Simulation summary

the study of doping limits (r2SCAN+rVV10, against HSE06's band edges) run on triclinic In2BeMg3Li2Te8 (space group P1) finished: E_CBM − E_pin for n-type doping = 0.94 eV, p-type doping limit above the VBM = 0.86 eV, doping limit (lesser of n-type and p-type) = 0.86 eV